First-principles data

Formula & Space group & Case & Method & Index of refraction at 589 nm (excitons included) \\
\hline
ordered Sc$_{0.25}$Al$_{0.75}$N & Amm2 & +2% biaxial strain in the (010) plane & G0W0+BSE & 2.349 \\
ScLa$_{3}$O$_{6}$ & R$\bar{3}$ & - & HSE06+BSE & 2.091 \\